First-principles data

Task: estimate the r2SCAN meta-GGA result for Ir_Si at the 90° Shockley partial in Si (Fd-3m) (Burgers vector 1/6⟨112⟩, line along ⟨110⟩, glide plane (111), core structure: glide set, with the double-period reconstruction, one defect per 15.4 Å of line).
Answer: Ir nearest-neighbour distance at the dislocation core (q = -1) 2.25 Å, Löwdin charge on Ir at the dislocation core in charge state -1 0.25 e, distance from the dislocation core center to the most stable site, q = -1 0.1 Å and excess Voronoi cell volume in the defect-free core at its preferred segregation site (charge state -1) 2.3 %

Task: estimate the DFT (PBEsol) result for iridium replacing aluminum at the 60-degree (1/2)⟨110⟩ dislocation in Al (Fm-3m) (slip vector 1/2⟨110⟩ on (111), line sense along ⟨110⟩, one defect per 8.5 Å of dislocation length).
Answer: nearest-neighbor distance of Ir at the dislocation core 2.63 Å, Löwdin Q(Ir), core site 0.26 e, distance from the dislocation core center to the most stable site 2.9 Å and excess Voronoi cell volume at its preferred segregation site in the solute-free core -2.3 %

Task: estimate the r2SCAN meta-GGA result for an additional iridium atom in the amorphous Ta3N5 matrix (for q = -1, averaged over cells with only the lowest-energy site of each counted) (remark: this method missed its lab check; a learned potential made the glass; charge or spin leaves the guest in some cells).
Answer: dNN of Ir 2.04 Å

Q: What does r2SCAN meta-GGA give for an additional iridium atom in the amorphous ZnSnO3 matrix (for q = -1, averaged over cells with only the lowest-energy site of each counted) (remark: this method missed its lab check; a learned potential made the glass; charge or spin leaves the guest in some cells)?
A: The dNN of Ir is 2.03 Å.

Task: estimate the r2SCAN meta-GGA result for an extra Ir atom in phosphosilicate glass with one P to eight Si (charge +2, mean over cells' lowest sites) (remark: this method missed its lab check; the glass is a bond-switching model).
Answer: dNN of Ir 2.00 Å

Q: What does r2SCAN meta-GGA give for an extra Ir atom in amorphous Si2N2O (charge +1, mean over cells' lowest sites) (remark: this method missed its lab check; a learned potential made the glass; the guest binds to a flaw of the glass in some cells)?
A: The dNN of Ir is 1.94 Å.

Task: estimate the DFT (PBEsol) result for Ir solute substituting for Ag at the edge dislocation with Burgers vector 1/2⟨110⟩ in Ag (Fm-3m) (slip vector 1/2⟨110⟩ on (111), line sense along ⟨112⟩, one defect per 9.9 Å of dislocation length).
Answer: shortest interatomic distance to Ir in the bulk crystal 2.83 Å and Löwdin atomic charge on Ir (bulk) -0.42 e